DFT results

Calculations on Al3AsInSb3 in #8 with SCAN yield an orientationally averaged effective hole mass (harmonic average) of 0.151 m_0.
Calculations on Sc5InN6 in C2/m (+1% biaxial strain in the (001) plane) with GGA-PBEsol yield an orientationally averaged effective hole mass (harmonic average) of 0.535 m_0, an energy relative to the unstrained structure of 2.863 meV per atom and a mean in-plane stress σ∥ (positive = tensile) of 4.016 GPa.
With PBE+D3(BJ), we obtain for Al3BN4 in #36 an orientationally averaged effective hole mass (harmonic average) of 0.694 m_0.
With mBJ, we obtain for sinoite (N2OSi2) (under biaxial strain of +1.2% in the (010) plane) an orientationally averaged effective hole mass (harmonic average) of 2.485 m_0.
Calculations on ScCdInO4 in R3m with GGA-PBE yield an orientationally averaged effective hole mass (harmonic average) of 2.377 m_0.
With revPBE, we obtain for indium gallium aluminum arsenide (InGa2Al2As5) in #119 (under biaxial strain of +1% in the (001) plane) an orientationally averaged effective hole mass (harmonic average) of 0.068 m_0, an energy relative to the unstrained structure of 1.435 meV per atom and a mean in-plane stress σ∥ (positive = tensile) of 0.915 GPa.
Calculations on zirconium carbide (ZrC) in #186 (under biaxial strain of -1% in the (0001) plane) with GGA-PBEsol yield an orientationally averaged effective hole mass (harmonic average) of 1.083 m_0, an energy relative to the unstrained structure of 1.495 meV per atom and a mean in-plane stress σ∥ (positive = tensile) of -1.504 GPa.
With PBE+D3, we obtain for Ge3N8Si3 in #6 (under biaxial strain of +1% in the (010) plane) (remark: doubtful) an orientationally averaged effective hole mass (harmonic average) of 1.179 m_0.
With GGA-PBE, we obtain for HfSiC2 in P63mc an orientationally averaged effective hole mass (harmonic average) of 0.438 m_0, a G_Hill of 56.81 GPa, an aggregate Young's modulus Y (VRH) of 152.6 GPa, a single-crystal elastic constant C11 of 274.4 GPa and a single-crystal elastic constant C12 of 90.87 GPa.
Calculations on magnesium cadmium zinc oxide (MgCdZn2O4) in #139 with DFT-LDA yield an orientationally averaged effective hole mass (harmonic average) of 0.650 m_0 and an energy difference ΔE with respect to the P4/mmm ordered configuration of -1.285 meV per atom.
Calculations on Ag2CO3 in #12 (2.5 GPa) with GGA-PBE (remark: doubtful) yield an orientationally averaged effective hole mass (harmonic average) of 1.453 m_0.
Calculations on InAl3O6 in Cm (-1% biaxial strain in the (001) plane) with PW91 yield an orientationally averaged effective hole mass (harmonic average) of 2.696 m_0.
Calculations on TaNbO5 in Pmm2 with GGA-PBE yield an orientationally averaged effective hole mass (harmonic average) of 2.038 m_0.
With GGA-PBE, we obtain for SrAl2ZrO6 in R32 (at 3 GPa) (remark: doubtful) an orientationally averaged effective hole mass (harmonic average) of 1.971 m_0.
With GLLB-SC, we obtain for w-BN (uniaxially strained by -2.4% along [1-100]) an orientationally averaged effective hole mass (harmonic average) of 0.690 m_0.
Calculations on barium scandium tantalum oxide (Ba2ScTaO6) in #25 (uniaxially strained by +3% along [100]) with rSCAN (remark: doubtful) yield an orientationally averaged effective hole mass (harmonic average) of 1.655 m_0.
Calculations on wurtzite GaN in P63mc (+3% biaxial strain in the (0001) plane) with DFT-LDA yield an orientationally averaged effective hole mass (harmonic average) of 0.361 m_0, an energy relative to the unstrained structure of 25.72 meV per atom and a mean in-plane stress σ∥ (positive = tensile) of 11.67 GPa. Experiment gives unstrained GaN (wurtzite, P63mc) a hole mass of 0.8 m_e (approximate).
Calculations on Cl4Cs6O in #167 (with the lattice vectors of Cs6OBr4) with GGA-PBEsol (remark: doubtful) yield an orientationally averaged effective hole mass (harmonic average) of 5.960 m_0.
Calculations on GeMnO6Sr2 in #164 with GGA-PBEsol (remark: not the ground state) yield an orientationally averaged effective hole mass (harmonic average) of 2.815 m_0 and a maximum local spin moment of 2.372 Bohr magnetons.
With r²SCAN, we obtain for indium gallium phosphide (InGa2P3) in #8 (uniaxially strained by +1.5% along [100]) an orientationally averaged effective hole mass (harmonic average) of 0.280 m_0.
Calculations on CsH2PO4 in P21/m with LAK (remark: doubtful) yield an orientationally averaged effective hole mass (harmonic average) of 5.349 m_0.
With GGA-PBEsol, we obtain for O6SeW in #99 (remark: doubtful: the gap is so narrow that the bands may be inverted) an orientationally averaged effective hole mass (harmonic average) of 1.506 m_0.
Calculations on GeN8Si5 in #6 (under biaxial strain of -0.75% in the (001) plane) with GFN1-xTB (tight binding) yield an orientationally averaged effective hole mass (harmonic average) of 1.865 m_0, an energy relative to the unstrained structure of 1.316 meV per atom and a mean in-plane stress σ∥ (positive = tensile) of -2.445 GPa.
With revPBE+D3(BJ), we obtain for Ga4TeSe3 in P3m1 an orientationally averaged effective hole mass (harmonic average) of 0.166 m_0.
With GGA-PBE, we obtain for GeO8Si2Zr in #35 an orientationally averaged effective hole mass (harmonic average) of 1.774 m_0.
With GGA-PBE, we obtain for Al3AsSb2 in P3m1 (-3% biaxial strain in the (10-10) plane, other dimensions held) an orientationally averaged effective hole mass (harmonic average) of 0.213 m_0.
With rSCAN, we obtain for an isolated sheet of CdMoO6Se an orientationally averaged effective hole mass (harmonic average) of 2.460 m_0.
Calculations on S3TeW2 in #44 (uniaxially strained by +1% along [100]) with PBE+D3(BJ) yield an orientationally averaged effective hole mass (harmonic average) of 2.191 m_0, an energy relative to the unstrained structure of 1.154 meV per atom and a uniaxial stress σ (positive in tension) of 1.979 GPa.
Calculations on PbSSeSn in #38 (uniaxially strained by +1.6% along [100]) with r2SCAN+rVV10 yield an orientationally averaged effective hole mass (harmonic average) of 0.169 m_0.
With LAK, we obtain for Al3AsGa3P5 in #25 an orientationally averaged effective hole mass (harmonic average) of 0.329 m_0.
Calculations on hafnium zirconium sulfide (Hf3ZrS8) in #10 with GGA-PBE yield an orientationally averaged effective hole mass (harmonic average) of 0.668 m_0.
With GGA-PBE, we obtain for scandium gallium aluminum oxide (Sc2GaAlO6) in #146 (applied [0001]–[1-100] shear of +0.75%) (remark: doubtful) an orientationally averaged effective hole mass (harmonic average) of 1.590 m_0.